Mo(C6H6)2 adsorbed on bare RuO2(110), coverage 0.85 per nm², intact / r2SCAN+rVV10 (remark: this method missed its lab check; partly dissociated, with a bond stretched by over 18%; the slab's magnetism is unchecked; the slab's magnetism is probably much exaggerated; at best metastable, as a reacted form is lower in r2SCAN+rVV10) / adsorption energy (negative if bound): -2.09 eV